Computed values

Q: What does DFT-PBEsol give for a neutral Ir-on-Sc antisite defect ($\mathrm{Ir_{Sc}}$) in Sc$_{2}$HfIr$_{9}$ in P4/mmm (relative to the pure elements, supercell of 24 atoms)?
A: The formation energy is 2.01 eV.

Task: estimate the PBEsol+DMFT result for CoIrIn$_{4}$ in I422.
Answer: largest lasting moment of a d shell in the paramagnet 0.387 μB, largest instantaneous moment of a d shell 1.440 μB and mass enhancement of the quasiparticles 1.363

Q: What does DFT-PBEsol give for Fe3GaSi2 in P6/mmm?
A: The lattice constant a is 4.891 Å and the lattice constant c is 3.779 Å.

Q: What does DFT-PBEsol give for Fe$_{2}$GeSi(110) surface in P4/mmm (5.9 Å slab)?
A: The density of states within about 0.2 eV of the Fermi level is 1.006 states/eV per atom, the spin polarisation near the Fermi level is -39.21 % and the largest spin moment on one atom is 0.925 μB.

Q: What does DFT-r2SCAN give for Pb$_{5}$HgTe$_{6}$(010) surface in C2/m (20.3 Å slab)?
A: The ionization energy is 4.71 eV.

Q: What does DFT-PBEsol give for a sheet of Al6Te5Se?
A: The energy of mixing from AlTe and AlSe as such sheets is 3.341 meV/atom.

Task: estimate the DFT-PBEsol result for ScTi$_{2}$Zn$_{6}$ in P6/mmm.
Answer: formation energy -0.25 eV per atom

Q: What does DFT-PBEsol give for Mg5Pt20Zn13Sn2 in C2/m (middle pair) (remark: doubtful)?
A: The interaction energy of the pair (negative for attraction) is 0.017 eV.

Task: estimate the SevenNet-0 (machine-learned potential) result for AuAg$_{4}$In(010) surface in Cmmm (12.5 Å slab).
Answer: surface energy 1.06 J/m²

Q: What does DFT-PBEsol give for SrSeO$_{3}$(100) surface in P2$_{1}$/m (4.2 Å slab)?
A: The electron affinity is 1.71 eV.

Q: What does HSE06+D3 give for PdPtGe$_{2}$S$_{8}$ in C2/m?
A: The volume is 19.3 Å³ per atom.

Q: What does DFT (LDA) give for Sc$_{2}$Ni$_{2}$Si in Immm?
A: The density of states within about 0.2 eV of the Fermi level is 0.826 states/eV per atom.

Task: estimate the DD-r2SCANH result for a neutral Li interstitial in K2SrSnCl6 in R3 (30-atom cell).
Answer: calculated gap between filled and empty levels 3.379 eV, net spin moment of the cell 1 μB and largest spin moment on one atom 0.373 μB

Q: What does PBEsol+DMFT give for Li substituting for Mg (next to 12 Mg) in Mg14YMn in P-6m2 (1 in 42)?
A: The largest lasting moment of a d shell in the paramagnet is 3.643 μB and the largest instantaneous moment of a d shell is 3.717 μB.

Task: estimate the DFT-HSE06 result for neutral C at an interstitial site ($\mathrm{C_{i}}$) in Ca$_{9}$Bi$_{3}$N$_{2}$ in P$\bar{3}$m1 (relative to the pure elements, supercell of 28 atoms) (remark: doubtful: it includes the strain energy of another functional's geometry).
Answer: formation energy -0.70 eV

Task: estimate the DFT-PBEsol result for Sb substituting for Te in Zn4Se3Te in Amm2 (1 in 4) (remark: doubtful).
Answer: substitution energy 1.52 eV

Q: What does DFT-PBEsol give for neutral C at an interstitial site ($\mathrm{C_{i}}$) in La$_{3}$Ag$_{5}$Zn$_{6}$ in C2/m (periodic cell with 28 atoms)?
A: The density of states within about 0.4 eV of the Fermi level is 0.514 states/eV per atom.

Q: What does DFT-HSE06 give for Na substituting for Li (site 1 of 2) in Li2ZnSnSe4 in Pc (1 in 8)?
A: The lattice constant a is 6.772 Å, the lattice constant b is 7.103 Å, the lattice constant c is 10.87 Å, the mean distance from the doped site to its 4 nearest neighbours is 2.799 Å and the change in volume per atom is 2.241 %.

Task: estimate the rVV10 result for substitutional Hg on the In site ($\mathrm{Hg_{In}}$) in CaInCl$_{3}$ in Cmcm (substitution level 1/6).
Answer: calculated widest gap near the Fermi level 2.744 eV and calculated gap between filled and empty levels 0.162 eV

Task: estimate the DFT-r2SCAN result for a neutral vacancy on the Pt sublattice ($\mathrm{V_{Pt}}$) in IrCo$_{6}$Pt in Pmmm (periodic cell with 32 atoms).
Answer: density of states within about 0.4 eV of the Fermi level 0.913 states/eV per atom, spin polarisation near the Fermi level -57.01 %, net spin moment of the cell 49.3 μB and largest spin moment on one atom 2.002 μB

Task: estimate the DFT-PBEsol result for BaCaIrGa in R3m.
Answer: density of states within about 0.4 eV of the Fermi level 0.820 states/eV per atom

Q: What does rev-vdW-DF2 give for La$_{2}$GeI$_{2}$ in R$\bar{3}$m?
A: The formation energy is -1.49 eV per atom.

Task: estimate the DFT-PBEsol result for NiPd$_{5}$Fe$_{2}$ in I4/mmm.
Answer: density of states within about 0.4 eV of the Fermi level 0.985 states/eV per atom, spin polarisation near the Fermi level -57.75 %, shear modulus (Hill average) 85.98 GPa, Young's modulus (Hill average) 225.9 GPa, largest spin moment on one atom 3.267 μB and energy of mixing from Ni3Fe and Pd3Fe in the Pm-3m structure 26.06 meV/atom

Task: estimate the DFT-r2SCAN result for Mo$_{2}$C(010) surface in Pnnm (7.8 Å slab).
Answer: work function 3.71 eV
Experimentally, Mo2C (phase not stated) has a work function of 4.74 eV.

Q: What does DFT-HSE06 give for substitutional P on the O site ($\mathrm{P_{O}}$) (next to 4 Ta) in Mg$_{3}$Ta$_{6}$O$_{11}$ in P$\bar{3}$m1 (substitution level 1/22) (remark: doubtful: it includes the strain energy of another functional's geometry)?
A: The substitution energy is 6.76 eV.

Q: What does DFT (LDA) give for Au$_{4}$Cu(101) surface in I4/mmm (11.3 Å slab)?
A: The density of states within about 0.2 eV of the Fermi level is 0.291 states/eV per atom.

Task: estimate the r2SCAN+rVV10 result for substitutional Tc on the Re site ($\mathrm{Tc_{Re}}$) in Cs$_{3}$ReO$_{4}$ in Imm2 (substitution level 1/4).
Answer: calculated gap between filled and empty levels 1.017 eV

Task: estimate the r2SCAN+rVV10 result for substitutional Cu on the Al site ($\mathrm{Cu_{Al}}$) in cubic AlSb (substitution level 1/27) (remark: doubtful: the moment doesn't fit the electron count, so bands are partly filled on this k-mesh).
Answer: net spin moment of the cell 1.25 μB and largest spin moment on one atom 0.177 μB

Task: estimate the DFT-PBEsol result for Mg$_{6}$AuBi$_{2}$(10$\bar{1}$0) surface in P$\bar{6}$2m (19.8 Å slab).
Answer: density of states within about 0.2 eV of the Fermi level 0.188 states/eV per atom

Task: estimate the DFT-r2SCAN result for a neutral Nb-on-Fe antisite in Sr2FeNbO6 in P21/c (40-atom cell, from the pure elements) (remark: not the ground state).
Answer: formation energy -3.38 eV

Task: estimate the r2SCAN+D3(BJ) result for substitutional Ga on the Al site ($\mathrm{Ga_{Al}}$) in Rb$_{6}$AlSb$_{3}$ in P2$_{1}$/m (substitution level 1/4).
Answer: calculated widest gap near the Fermi level 0.694 eV and calculated gap between filled and empty levels 0.694 eV

Task: estimate the r2SCAN+D3(BJ)-ATM result for substitutional S on the O site ($\mathrm{S_{O}}$) in La$_{2}$Cd$_{2}$PSbO$_{2}$ in P4mm (substitution level 1/8).
Answer: substitution energy 3.54 eV